Calculations on the reaction Sc(CH3NC(CH3)NCH2)(Me-amd)* → Sc(Me-amd)* + CH3NC(CH3)NCH2* on Al/Sc-terminated Al3Sc(111) (Me-amd: N,N'-dimethylacetamidinate) with rev-vdW-DF2 yield a Sc-N bond length in the transition state (breaking bond) of 3.19 Å, a modulus of the imaginary harmonic frequency of the transition structure on a rigid slab of 33 cm^-1, a transition-state net Bader charge of the adsorbate of -0.90 e and an E_ZPE(TS) − E_ZPE(IS) of -0.01 eV.